V4AgTe8 (space group F-43m)
functional: r2SCAN
calculated bandgap: 0.0 eV